DFT results

According to r2SCAN+rVV10, Fm-3m Ag(100) on I-4 BPO4(100) (remark: this method failed a lab check: work of separation) has a W_sep of 0.281 J m-2.